Simulation summary

BaFeBP$_2$O$_9$ (space group P$\bar{1}$); r2SCAN+U; stiffness coefficient c$_{45}$ -6.7 GPa; stiffness coefficient c$_{46}$ -6.8 GPa; stiffness coefficient c$_{56}$ -1.6 GPa